Calculated properties

We ran PET-OMAD-S (machine-learned potential) on PtAuNi2Si2 (P3m1) (-1% biaxial strain in the (0001) plane) and found that its atomic volume is 14 Å3/atom.